First-principles data

PBEsol (partly with r2SCAN force constants) + T-matrix and Boltzmann transport gives the point defect Y<sub>In</sub> in ZnInGaO<sub>4</sub> (IGZO) (R3m) (direction-averaged, ordered cell, neutral charge state, n<sub>def</sub> = 1×10^20 cm^-3) (remark: the same calculation in r2SCAN missed its lab check; the real, disordered material conducts heat much less well) a lattice thermal conductivity at 300 K with defect scattering from the mass difference only of 23.0 W/(m·K) and a lattice thermal conductivity at 300 K with defect scattering from force-constant changes only of 22.6 W/(m·K).

HSE06 (partly with r2SCAN force constants) + T-matrix and Boltzmann transport predicts that the point defect F<sub>O</sub> in β-gallium sesquioxide (3-fold O site (2 Ga_oct neighbors), q = +1, no phonon-carrier scattering, n<sub>def</sub> = 1e20 cm⁻³, b < c < a cell setting) (remark: the same calculation in r2SCAN missed its lab check on dopants that give free carriers; the defect's scattering is probably a little low) has a lattice contribution to the thermal conductivity parallel to a at 300 K of 11.8 W/(m·K), a lattice contribution to the thermal conductivity along [010] at 300 K of 18.5 W/(m·K) and a lattice thermal conductivity κ<sub>L</sub> along c* at 300 K of 15.8 W/(m·K).

HSE06 (partly with r2SCAN force constants) + T-matrix and Boltzmann transport predicts that the point defect As<sub>N</sub> in GaN (gallium mononitride) (neutral defects, 1 × 10²⁰ cm⁻³, directionally averaged) (remark: the same calculation in r2SCAN missed its lab check) has a lattice contribution to thermal conductivity at 300 K including boundary scattering with L<sub>b</sub> = 20 nm of 16.7 W/(m·K), a lattice contribution to thermal conductivity at 300 K including boundary scattering with L<sub>b</sub> = 100 nm of 36.6 W/(m·K) and a lattice contribution to thermal conductivity at 300 K including boundary scattering with L<sub>b</sub> = 1000 nm of 70.1 W/(m·K).

r2SCAN + T-matrix and Boltzmann transport gives the point defect Mg<sub>i</sub> in AlN (aluminium nitride) (defect charge +2, conc. 1E20 cm-3, w/o free-carrier scattering, directional avg.) (remark: this method missed its lab check on dopants that give free carriers; the defect's scattering is probably a little low) a lattice thermal conductivity at 300 K with defect scattering from force-constant changes only (defect mass neglected) of 198 W/(m·K).